Computed values

TiMoS$_3$Se (P3m1, #156), neutral S-on-Mo antisite defect, 24 atoms/cell by LDA (remark: doubtful) → density of states within about 0.4 eV of the Fermi energy 0.464 states/eV per atom
Si$_5$C$_3$Ge$_2$ (Imm2, #44), Ga substitutional on Si (site 3 of 3), Ga doping level: 20% by PBEsol (remark: doubtful) → density of states within about 0.4 eV of the Fermi energy 0.082 states/eV per atom
W4Ge3Si5 (Amm2), Sn substituting for Ge (site 2 of 3), 1 in 6 by LDA → density of states within about 0.4 eV of the Fermi energy 0.194 states/eV per atom
α-moly disilicide by SCAN → density of states within about 0.4 eV of the Fermi energy 0.094 states/eV per atom
LaCoAl$_4$ (Pmma, #51) by PBEsol → density of states within about 0.4 eV of the Fermi energy 0.299 states/eV per atom
HfTiSe4 (P-3m1), Br substituting for Se (next to 3 Ti), 1 in 16 by r2SCAN+D3(BJ) (remark: doubtful: the average over energy may be far from the value at the Fermi level itself, and can even change the other way) → density of states within about 0.4 eV of the Fermi energy 0.230 states/eV per atom
SrCuSb (P63/mmc), neutral Cu vacancy, 24-atom cell by PBEsol (remark: doubtful: the average over energy may be far from the value at the Fermi level itself, and can even change the other way) → density of states within about 0.4 eV of the Fermi energy 0.168 states/eV per atom
Mg$_6$CrZnO$_8$ (P4/mmm, #123), P substitutional on O (next to 4 Mg and 2 Zn), 1 out of 16 by PBEsol → density of states within about 0.4 eV of the Fermi energy 0.041 states/eV per atom, spin polarization near E$_F$ 94.32 %, total magnetic moment per cell 7 μB, highest spin magnetic moment among all atomic sites 2.702 μB
PdAu (R$\bar{3}$m, #166), neutral O in an interstitial position, 32 atoms/cell by PBE+rVV10L → density of states within about 0.4 eV of the Fermi energy 0.657 states/eV per atom
Pt$_6$Ge$_2$Si (P31m, #157), neutral Pt-on-Ge antisite defect, 27 atoms/cell by vdW-DF-cx → density of states within about 0.4 eV of the Fermi energy 0.393 states/eV per atom
NiTi2 (Fm-3m), neutral Ni vacancy, 24-atom cell by PBEsol → density of states within about 0.4 eV of the Fermi energy 1.611 states/eV per atom
ordered Ta$_{1.5}$Nb$_{1.5}$CB$_2$ (P$\bar{3}$m1, #164), P substitutional on C, 1 out of 6 by PBEsol → density of states within about 0.4 eV of the Fermi energy 0.303 states/eV per atom
GaAlNAs (R3m, #160), S substitutional on As, 1 out of 7 by r2SCAN → density of states within about 0.4 eV of the Fermi energy 0.067 states/eV per atom
PbSiGe$_2$ (R3m, #160), Bi substitutional on Pb, 1 out of 7 by PBEsol → density of states within about 0.4 eV of the Fermi energy 0.205 states/eV per atom
Ta6C2N (P312) by r2SCAN → density of states within about 0.4 eV of the Fermi energy 0.311 states/eV per atom
Cu2Sb-type manganese aluminum germanide, Si substitutional on Ge, Si doping level: 25% by revTPSS → density of states within about 0.4 eV of the Fermi energy 0.429 states/eV per atom, spin polarization near E$_F$ -15.63 %, total magnetic moment per cell 7.866 μB, highest spin magnetic moment among all atomic sites 1.968 μB